tetragonal Sr2RuRhSi2 (P-4m2), Ge_{Si}, 25% Ge doping
functional: PBEsol
lattice constant a: 4.196 angstrom
c-axis length: 7.648 angstrom
mean dopant–neighbour distance over the 4 closest atoms: 2.479 angstrom
volume change per atom: -0.449 %

MgNiSi (P4/nmm), Cu substituting for Ni, 1 in 8
functional: r2SCAN+rVV10
energy of substitution: 0.7 eV